{"formula": "Ni3Mo2O8(SeO3)", "sg": "P-1", "case": "(001) surface, ending in O over 2 O", "xc": "r2SCAN+U", "displacement of surface oxygen atoms away from the middle of the slab [angstrom]": 0.02}
{"formula": "rhombohedral GaZnAsS", "sg": "R3m", "case": "Zn vacancy (VZn)", "xc": "HSE", "remark": "further charges may be stable", "transition level ε(−/2−) measured from the VBM [eV]": 0.53, "transition level ε(−/2−) measured down from the CBM [eV]": 1.39}